Calculated properties

amorphous WO3 with 4.1 OH per nm² (a model of tungsten's native oxide), carrying the product of O-H* + Mo(NtBu)2(NMe2)2 → O-Mo(NtBu)2(NMe2)* + HNMe2, reaction Mo(NtBu)2(NMe2)* + H2 → MoH(NtBu)(NHtBu)(NMe2)*, slab cell with a surface area of 1.46 nm²
functional: r²SCAN+rVV10
remark: one patch of a glass that a learned potential made; the precursor's own reaction is doubtful
lower bound on the magnitude of the imaginary vibrational frequency at the transition state: 1354 cm⁻¹